Calculated properties

Calculations on HfWO4 (P4/mmm, tetragonal) with GGA-PBE (remark: without LO-TO splitting) yield a highest-frequency Γ mode without LO–TO splitting of 632 cm⁻¹.

Calculations on Pt3Ni3Al2 (Pmmm, orthorhombic) (+0.8% biaxial strain parallel to (001)) with GGA-PBE yield a V/N of 13.4 Å3/atom.